First-principles data

compound & space group & theory & computed band gap [eV] \\
\hline
hexagonal GeSnSeTe & P6₃mc & LC-ωPBE & 4.86 \\